[PBE] GaYN2 (R3m): volume = 15.1 Å³ per atom